DFT results

| Compound | System | Theory | Remark | N$_{contacts}$/A for Hf(film)–Mo(electrode) [per nm²] | Minimum Hf(film)–Mo(electrode) interatomic distance d$_{min}$ [Å] | Mean interfacial bond length between film Hf and electrode Mo [Å] |
|---|---|---|---|---|---|---|
| orthorhombic (Pca2_1) Hf$_{0.5}$Zr$_{0.5}$O$_{2}$(001) ferroelectric capacitor with Mo(110) electrodes at zero bias | 8 cation planes thick, ordered alloy, at +2% biaxial strain, bcc Mo strained to fit the film, abrupt single-domain model, polarization counted from cubic fluorite, at the interface that the polarization points toward | r²SCAN+rVV10 | not checked against measurements; the film reconstructed here | 13.3 | 2.83 | 3.25 |
| a shorted capacitor of polar (Pca21) HfO2 (001) between N-ended MoN(0001) electrodes | 8 cation planes thick, NiAs-type MoN strained to fit the film, abrupt single-domain model, polarization counted from cubic fluorite, polarity named as it started, at the interface that the polarization points toward | r²SCAN+rVV10 | not checked against measurements; the electrode is strained by up to 5.7%; the film didn't stay uniform, so its phase and any polarization are only the starting ones; an electrode reconstructed; the film reconstructed here | 15.3 | 2.98 | 3.42 |
| (111)-oriented polar orthorhombic Hf$_{0.5}$Zr$_{0.5}$O$_{2}$ (space group Pca2_1) between short-circuited molybdenum-terminated MoN(0001) electrodes | 6 cation planes thick, ordered alloy, NiAs-type MoN strained to fit the film, abrupt single-domain model, polarization counted from cubic fluorite, at the interface that the polarization points toward | r²SCAN+rVV10 | not checked against measurements; the electrode is strained by up to 5.4% | 17.7 | 2.90 | 3.34 |